compound	system	method	remark	result
α-SiO2 (cristobalite) (101) functionalized with 4.9 NH2 groups per nm²	etch step (*O)2Si(OH)2 + H2O(g) + H2O(g) → (*O)Si(OH)3 + *OH + H2O(g) (H2O breaking the Si-O back bond, with a second H2O as the proton's relay; once the site has reacted with 1 H2O), 1.63 nm² surface cell	r2SCAN+rVV10	the surface is metastable, as it has a lower form	length of the new Si-O bond in the product 1.65 Å; length of the new O-H bond in the product 0.96 Å
(0001)-oriented β-Si3N4 covered by OH and NH species at respective areal densities of 6.0 and 6.0 per nm²	etch step (*N)2Si(OH)2 + H2O(g) → (*N)Si(OH)3 + *NH (H2O breaking the Si-N back bond, with a neighbouring group of the surface as the proton's relay; once the site has reacted with 1 H2O; the site also has a dative bond to *NH2), 1.50 nm² surface cell	r2SCAN+rVV10	includes the relief of any strain from the step before; other bonds change too; the surface is metastable, as it has a lower form	length of the new Si-O bond in the product 1.62 Å; length of the new N-H bond in the product (shorter of two) 1.01 Å; length of the new N-H bond in the product (longer of two) 1.02 Å